DFT results

Within HSE06-D3(BJ)//r2SCAN+rVV10, the reaction Zr* + F* + Htfac(g) → Zr(tfac)* + HF(g) (tfac = trifluoroacetylacetonate) at the added Zr atom (originally bonded to 6 F) on β-ZrF4(100) with one ZrF4 adunit (1.54 nm² surface cell) (remark: not checked against measurements) is found to have an energy change on ligand uptake of -0.73 eV. Within r2SCAN+rVV10, the reaction YCl3* + CH3CN(g) → YCl3(CH3CN)* at a top Y atom (originally bonded to 5 O) on clean Y2O3(111), bixbyite (D5_3) structure (1.94 nm² surface cell) (remark: not checked against measurements; a state may be metastable) is found to have an energy change on ligand uptake of -0.04 eV. The reaction Al* + F* + CH3COOH(g) → Al(CH3COO)* + HF(g) at a top Al atom (originally bonded to 6 F) on 6-coordinate surface site on α-AlF3(01-12) (1.92 nm² surface cell) was studied in rev-vdW-DF2//r2SCAN+rVV10 (remark: not checked against measurements), where its energy change on ligand uptake equals -1.12 eV. Within RPBE//r2SCAN+rVV10, the reaction Ga* + CH3CN(g) → Ga(CH3CN)* at a top Ga atom (originally bonded to 5 F) on GaF3(01-12) at its fivefold site (2.01 nm² cell) (remark: not checked against measurements) is found to have an energy change on ligand uptake of -0.96 eV. Within RPBE//r2SCAN+rVV10, the reaction Ag* + Cl* + HI(g) → AgI* + HCl(g) at a top Ag atom (originally bonded to 4 Cl) on (100) facet of AgCl (1.81 nm² surface cell) (remark: not checked against measurements; the whole slab distorted, so it may not be the real surface) is found to have an energy change on ligand uptake of -0.33 eV. Within r2SCAN+rVV10, the reaction Co* + Cl* + H(Me2amd)(g) → Co(Me2amd)* + HCl(g) (Me2amd = N,N'-dimethylacetamidinate) at the added Co atom (originally bonded to 4 Cl) on CoCl2(10-14) with one added CoCl2 unit (1.49 nm² cell) (remark: not checked against measurements; another spin state is close in energy) is found to have an energy change on ligand uptake of -0.50 eV. Within HSE06-D3(BJ)//r2SCAN+rVV10, the reaction Ba(NH3)* + NH3(g) → Ba(NH3)2* at a top Ba atom (originally bonded to 7 F) on (111) facet of BaF2 (1.48 nm² surface cell) (remark: not checked against measurements) is found to have an energy change on ligand uptake of -0.37 eV. The reaction Zr(OCH3)3* + F* + Si(CH3)3(OCH3)(g) → Zr(OCH3)4* + SiF(CH3)3(g) at a top Zr atom (originally bonded to 6 F) on β-ZrF4(-111) surface (1.80 nm² surface cell) was studied in HSE06-D3(BJ)//r2SCAN+rVV10 (remark: not checked against measurements; a state may be metastable), where its energy change on ligand uptake equals -0.05 eV. Within r2SCAN+rVV10, the reaction Pb* + F* + SiI4(g) → PbI* + SiFI3(g) at a top Pb atom (originally bonded to 7 F) on β-PbF2(111) (1.35 nm² cell) (remark: not checked against measurements; may include a rearrangement of the surface) is found to have an energy change on ligand uptake of -1.32 eV. Within RPBE//r2SCAN+rVV10, the reaction Zr* + F* + CH3OH(g) → Zr(OCH3)* + HF(g) at a top Zr atom (originally bonded to 6 F; already out on the surface, 6.4 Å from its lattice site) on surface-fluorinated monoclinic ZrO2(-111) (F coverage: 18.0 atoms/nm²) (for a reconstructed variant of the surface, lateral cell area 1.33 nm²) (remark: not checked against measurements; includes a rearrangement of the surface; the surface has many rebuilt forms, and lower ones may exist; the surface is metastable, as it has a lower form) is found to have an energy change on ligand uptake of 2.51 eV. The reaction GaI* + Cl* + HI(g) → GaI2* + HCl(g) at a top Ga atom (originally bonded to 3 N and 2 Cl) on Cl-covered GaN(0001) having three Cl atoms for each four uppermost Ga (1.05 nm² surface cell) was studied in RPBE//r2SCAN+rVV10 (remark: not checked against measurements; a state may be metastable; the polar slab has an unscreened field), where its energy change on ligand uptake equals 2.14 eV. Within RPBE//r2SCAN+rVV10, the reaction Zn(tfac)* + F* + Htfac(g) → Zn(tfac)2* + HF(g) (tfac = trifluoroacetylacetonate) at a top Zn atom (originally bonded to 5 F) on (110) facet of ZnF2 (1.65 nm² surface cell) (remark: not checked against measurements; a state may be metastable) is found to have an energy change on ligand uptake of 2.03 eV. The reaction Sr(py)* + pyridine(g) → Sr(py)2* (py = pyridine) at a top Sr atom (originally bonded to 7 F) on (111) facet of SrF2 (1.29 nm² surface cell) was studied in HSE06-D3(BJ)//r2SCAN+rVV10 (remark: not checked against measurements; a state may be metastable; crowded by its periodic images), where its energy change on ligand uptake equals -0.39 eV. The reaction Mg* + F* + NH3(g) → Mg(NH2)* + HF(g) at a top Mg atom (originally bonded to 5 F) on MgF2(110) (1.58 nm² cell) was studied in RPBE//r2SCAN+rVV10 (remark: not checked against measurements; a state may be metastable), where its energy change on ligand uptake equals 1.87 eV. The reaction Al(OH)* + F* + H2O(g) → Al(OH)2* + HF(g) at a top Al atom (originally bonded to 3 F and 3 O) on fluorinated α-Al2O3(0001) with 10.2 F/nm² (for a reconstructed variant of the surface, lateral cell area 1.37 nm²) was studied in RPBE//r2SCAN+rVV10 (remark: not checked against measurements; the surface has many rebuilt forms, and lower ones may exist), where its energy change on ligand uptake equals 0.19 eV. The reaction Hf(CH3COO)2* + Cl* + CH3COOH(g) → Hf(CH3COO)3* + HCl(g) at a top Hf atom (originally bonded to 4 O and 3 Cl) on Cl-terminated (-111) surface of monoclinic HfO2 with 9.2 Cl atoms per nm² (1.31 nm² surface cell) was studied in rev-vdW-DF2//r2SCAN+rVV10 (remark: not checked against measurements; includes the strain of a crowded layer; may include a rearrangement of the surface), where its energy change on ligand uptake equals -0.70 eV. The reaction Co(CH3)* + F* + CH4(g) → Co(CH3)2* + HF(g) at a top Co atom (originally bonded to 5 F) on CoF2(110) (1.25 nm² cell) was studied in RPBE//r2SCAN+rVV10 (remark: not checked against measurements; its electronic state is in doubt), where its energy change on ligand uptake equals 1.98 eV. The reaction Hf(NMe2)2* + F* + Ga(NMe2)3(g) → Hf(NMe2)3* + GaF(NMe2)2(g) at a top Hf atom (originally bonded to 6 F) on glassy HfF4 (1.39 nm² surface cell) was studied in RPBE//r2SCAN+rVV10 (remark: not checked against measurements; a state may be metastable; one site of one small amorphous model), where its energy change on ligand uptake equals 1.24 eV. Within ωB97M-V//r2SCAN+rVV10, the reaction La(OiPr)2* + F* + iPrOH(g) → La(OiPr)3* + HF(g) at a top La atom (originally bonded to 9 F) on LaF3(0001) (1.33 nm² cell) (remark: not checked against measurements) is found to have an energy change on ligand uptake of 0.38 eV. The reaction Li* + PEt3(g) → Li(PEt3)* at a top Li atom (originally bonded to 5 F) on LiF(100) (1.18 nm² cell) was studied in ωB97M-V//r2SCAN+rVV10 (remark: not checked against measurements), where its energy change on ligand uptake equals -0.56 eV. The reaction MgCl2* + PEt3(g) → MgCl2(PEt3)* at a top Mg atom (originally bonded to 5 O) on bare MgO(100) (1.41 nm² cell) was studied in HSE06-D3(BJ)//r2SCAN+rVV10 (remark: not checked against measurements; a state may be metastable), where its energy change on ligand uptake equals -1.27 eV. Within r2SCAN+rVV10, the reaction Mn* + Cl* + CH3COOH(g) → Mn(CH3COO)* + HCl(g) at a top Mn atom (originally bonded to 5 Cl) on (10-14) facet of MnCl2 (1.58 nm² surface cell) (remark: not checked against measurements) is found to have an energy change on ligand uptake of 0.03 eV. Within HSE06-D3(BJ)//r2SCAN+rVV10, the reaction Si* + F* + C2H6(g) → Si(C2H5)* + HF(g) at a top Si atom (originally bonded to 3 N and 1 F) on β-Si3N4(0001) facet functionalized with F at 6.0/nm² and NH at 6.0/nm² (1.50 nm² surface cell) (remark: not checked against measurements) is found to have an energy change on ligand uptake of 1.56 eV. Within RPBE//r2SCAN+rVV10, the reaction CrCl* + F* + HCl(g) → CrCl2* + HF(g) at a top Cr atom (originally bonded to 5 F) on fivefold site of CrF3(01-12) (1.27 nm² surface cell) (remark: not checked against measurements; a state may be metastable) is found to have an energy change on ligand uptake of 0.41 eV. The reaction La* + Cl* + H2(g) → LaH* + HCl(g) at a top La atom (originally bonded to 8 Cl) on (10-10) facet of LaCl3 (1.96 nm² surface cell) was studied in r2SCAN+rVV10 (remark: not checked against measurements), where its energy change on ligand uptake equals 2.35 eV. Within HSE06-D3(BJ)//r2SCAN+rVV10, the reaction Cd(Me2amd)* + F* + H(Me2amd)(g) → Cd(Me2amd)2* + HF(g) (Me2amd = N,N'-dimethylacetamidinate) at a top Cd atom (originally bonded to 7 F) on (111) facet of CdF2 (1.50 nm² surface cell) (remark: not checked against measurements; a state may be metastable) is found to have an energy change on ligand uptake of 0.07 eV. Within r2SCAN+rVV10, the reaction Sc* + F* + Hacnac(g) → Sc(acnac)* + HF(g) (acnac = 4-iminopent-2-en-2-olate) at a top Sc atom (originally bonded to 5 F) on fivefold site of ScF3(100) (1.62 nm² surface cell) (remark: not checked against measurements; includes a rearrangement of the surface) is found to have an energy change on ligand uptake of -0.48 eV. The reaction Sn* + F* + H(Me2amd)(g) → Sn(Me2amd)* + HF(g) (Me2amd = N,N'-dimethylacetamidinate) at a top Sn atom (originally bonded to 5 O and 1 F) on fluorinated rutile SnO2(110) surface with F coverage of 9.3 nm⁻² (1.29 nm² surface cell) was studied in RPBE//r2SCAN+rVV10 (remark: not checked against measurements; sensitive to the slab's thickness), where its energy change on ligand uptake equals 1.05 eV. Within ωB97M-V//r2SCAN+rVV10, the reaction Ca* + F* + CH3OH(g) → Ca(OCH3)* + HF(g) at a top Ca atom (originally bonded to 7 F) on (111) facet of CaF2 (1.52 nm² surface cell) (remark: not checked against measurements) is found to have an energy change on ligand uptake of 0.80 eV. The reaction Mg* + Cl* + CH3COOH(g) → Mg(CH3COO)* + HCl(g) at a top Mg atom (originally bonded to 5 Cl) on (10-14) facet of MgCl2 (1.56 nm² surface cell) was studied in rev-vdW-DF2//r2SCAN+rVV10 (remark: not checked against measurements), where its energy change on ligand uptake equals -0.19 eV.